We ran HSE06-D3(BJ)//r2SCAN+rVV10 on the reaction RuO4 → RuO4* (with its Ru=O added across a bond of the surface's Si, which opens) on F/NH-terminated amorphous Si3N4 (4.3 F nm⁻², 4.3 NH nm⁻²) (supercell area of 1.16 nm²) (remark: r2SCAN+rVV10 missed its lab check on barriers; its edge-sharing tetrahedra may be unusually reactive; one patch of a glass that a learned potential made; the slab has a lower form) and found that its activation barrier (from the adsorbed state) is 1.15 eV and its transition-state energy (relative to the separated reactants) is 0.52 eV.
When the reaction aniline → NHPh* + H* (by N-H scission) on clean W(110) (supercell area of 1.13 nm²) is calculated with RPBE//r2SCAN+rVV10 (remark: r2SCAN+rVV10 missed its lab check on barriers), the activation barrier (from the adsorbed state) is 0.86 eV and the transition-state energy (relative to the separated reactants) is -0.48 eV.
We ran HSE06-D3(BJ)//r2SCAN+rVV10 with a CCSD(T) cluster correction on the etch step (*O)2SiF2 + HCOOH(g) → (*O)SiF2(OCHO) + *OH (HCOOH breaking the Si-O back bond; once the site has reacted with 1 HF) on a-SiO2 with 4.1 surface OH sites per nm² (attack on the 1.61 Å bond of the Si with pre-reaction bonds to F (1.57, 1.58 Å) and O (1.60, 1.61 Å), in a cell of 1.45 nm²) (remark: r2SCAN+rVV10 missed its lab check on barriers; one patch of a glass that a learned potential made; one site of one small amorphous model; the surface is metastable, as it has a lower form) and found that its activation barrier (from the adsorbed state) is 0.97 eV, its transition-state energy (relative to the separated reactants) is 0.30 eV and its reverse barrier is 0.14 eV.
We ran RPBE//r2SCAN+rVV10 on the reaction O-H* + Ru(EtCp)(dmpd) → O-Ru(EtCp)* + Hdmpd (first ligand exchange; dmpd = 2,4-dimethylpentadienyl) on hydroxylated α-Al2O3(0001), with 15.3 bridging OH per nm² (1.37 nm² cell) (remark: r2SCAN+rVV10 missed its lab check on barriers; a higher saddle may lie on the way; a lower path may exist; the saddle covers only part of the step) and found that its activation barrier (from the adsorbed state) is 3.45 eV, its transition-state energy (relative to the separated reactants) is 3.75 eV and its reverse barrier (from the adsorbed products) is 0.61 eV.
We ran RPBE//r2SCAN+rVV10 on the reaction Ru(dmbd)(CO)3 → RuC9H10O3* (in which its C bonds to the surface's N; Ru(dmbd)(CO)3 = tricarbonyl(2,3-dimethylbutadiene)ruthenium) on bare TiN(100) (1.16 nm² cell) (remark: r2SCAN+rVV10 missed its lab check on barriers) and found that its activation barrier (from the adsorbed state) is 0.76 eV and its transition-state energy (relative to the separated reactants) is 1.42 eV.
We ran HSE06-D3(BJ)//r2SCAN+rVV10 on the etch step (*Cl)3(*O)(*OH)HfCl → the surface without it + HfCl4(g) (HfCl4 leaving; once the site has reacted with 4 HCl) on unmodified (001) face of monoclinic-phase HfO2 (cell area 1.06 nm²) (remark: not checked against measurements; a lower path may exist; it's only for a move to another site; the saddle may be that of another motion; the surface is metastable, as it has a lower form) and found that its activation barrier (from an intermediate) is 0.51 eV, its reverse barrier (from the adsorbed products) is 1.47 eV and its overall barrier (largest rise from any state to a later one, desorption included) is 2.93 eV.
When the reaction Ru(dmbd)(CO)3 → C9H9O3Ru* + H* (dissociative adsorption; dmbd = 2,3-dimethylbutadiene) on 0.25 ML O(hcp)/Ru(0001) in the (2×2) phase (surface supercell of 1.01 nm²) is calculated with RPBE//r2SCAN+rVV10 (remark: r2SCAN+rVV10 missed its lab check on barriers; a higher saddle may lie on the way), the activation barrier (from the adsorbed state) is 2.03 eV, the transition-state energy (relative to the separated reactants) is 1.76 eV and the reverse barrier is 0.22 eV.
We ran r2SCAN+rVV10 on the etch step (*O)(*Si)(*SiH)SiF + HF(g) → (*Si)(*SiH)SiF2···*OH (HF adding across the Si-O back bond; O inserted in one of its back bonds) on Si(100)-2×1 with the dangling bond of every dimer atom saturated by one H (in-plane cell area of 1.18 nm²) (remark: this method missed its lab check on barriers) and found that its activation barrier (from the adsorbed state) is 1.11 eV, its transition-state energy (relative to the separated reactants) is 0.70 eV and its reverse barrier is 0.35 eV.
When the etch step (*Ge)2(*SiH)GeH + H2O(g) + H2O(g) → (*Ge)2(*SiH)Ge(OH) + H2(g) + H2O(g) (H2O replacing H, with a second H2O as the proton's relay) on Si0.5Ge0.5(100)-(2×1) with one H per dimer atom (cell area 1.22 nm²) is calculated with HSE06-D3(BJ)//r2SCAN+rVV10 (remark: r2SCAN+rVV10 missed its lab check on barriers; one random arrangement of the alloy), the activation barrier (from the adsorbed state) is 1.81 eV, the transition-state energy (relative to the separated reactants) is 1.23 eV, the reverse barrier (from the adsorbed products) is 1.65 eV and the overall barrier (largest rise from any state to a later one, desorption included) is 1.81 eV.
When the reaction H2 → H* + H* (with one H going to the surface's O) on Mo(110), with half a layer of O in threefold hollows (2×1) (1.12 nm² cell) is calculated with rev-vdW-DF2//r2SCAN+rVV10 (remark: r2SCAN+rVV10 missed its lab check on barriers), the activation barrier (from the adsorbed state) is 0.67 eV and the transition-state energy (relative to the separated reactants) is 0.64 eV.
When the reaction Si-O + H2O → Si-OH + H-O of one molecule with one Si-O bond in MgSiO3 (amorphous) (at one 1.71 Å bond selected for low product energy, attacked Si coordinated by 4 O, leaving O by 2 Si and 1 Mg, its other bonds at 112° and 112° to the breaking bond) is calculated with r2SCAN+rVV10 (remark: barely checked against measurements; a learned potential made the glass; other bonds change too; probably about 0.2 eV too low, to judge by coupled cluster on molecules; the search is unsure in glasses with a metal; includes the molecule's move from another atom, where it may react more easily), the activation barrier (from the molecule's lowest state beside the bond) is 2.46 eV.
We ran r2SCAN+rVV10 on the reaction Ga (second layer) + Si (top layer) → Ga (top layer) + Si (second layer) (direct exchange between the top two layers; the two bonded atoms swap places directly, with no adatom or vacancy to help) on adsorbate-free Si(001)-(2×1) strained biaxially by −1.5% in the surface plane (surface supercell of 2.29 nm²) (remark: not checked against measurements) and found that its activation barrier (from an intermediate) is 1.16 eV and its reverse barrier is 1.64 eV.
We ran r2SCAN+rVV10 on the reaction SiH3* → SiH2* + H* (decomposition of an adsorbed fragment; the group's H moves to a surface Si atom that is two bonds from its site) at two neighbouring atoms of a step's edge (Si-SiH3 and bare Si) on 4H-SiC(000-1) with single-bilayer steps and hydrogen passivation everywhere but the reaction site (surface supercell of 2.62 nm²) (remark: this method missed its lab check on barriers) and found that its activation barrier is 0.51 eV and its reverse barrier is 0.60 eV.
When the reaction MoO2Cl2 → MoO2Cl* + Cl* (dissociative adsorption) on bare monoclinic WO3(001) (1.08 nm² cell) is calculated with rev-vdW-DF2//r2SCAN+rVV10 (remark: r2SCAN+rVV10 missed its lab check on barriers), the activation barrier (from the adsorbed state) is 0.49 eV, the transition-state energy (relative to the separated reactants) is -0.46 eV, the reverse barrier is 0.11 eV and the overall barrier (largest rise from any state to a later one) is 0.49 eV.
When the reaction O-H* + RuCpEt(CO)2 → O-RuEt(CO)2* + CpH (RuCpEt(CO)2 = dicarbonyl(cyclopentadienyl)(ethyl)ruthenium) on amorphous Ta2O5 with 4.7 OH per nm² (1.27 nm² cell) is calculated with r2SCAN+rVV10 (remark: this method missed its lab check on barriers; one patch of a glass that a learned potential made; the slab has a lower form), the activation barrier (from the adsorbed state) is 1.41 eV and the transition-state energy (relative to the separated reactants) is 0.27 eV.
We ran RPBE//r2SCAN+rVV10 on the reaction SiMe3Cl → SiMe3* + Cl* (SiMe3Cl = chlorotrimethylsilane) on clean Cu(111) (supercell area of 0.88 nm²) (remark: r2SCAN+rVV10 missed its lab check on barriers) and found that its activation barrier (from the adsorbed state) is 1.39 eV and its transition-state energy (relative to the separated reactants) is 1.78 eV.